BeLi2Cl4 (Pmn21, No. 31) / r2SCAN0 / mean atomic volume: 21.4 Å³ per atom